amorphous InGaZnO4, O atom (bonded to 1 In and 3 Ga; 2.99 Å from the defect) at an O vacancy (charge +2; the missing O was bonded to 1 In, 2 Ga and 1 Zn; nearest metals Ga at 2.2 Å, Ga at 2.2 Å, In at 2.3 Å, Zn at 2.7 Å and In at 3.3 Å) by HSE06 on r2SCAN geometries (remark: such values missed their lab check; a learned potential made the glass) => oxygen-17 quadrupolar coupling C_Q 3.09 MHz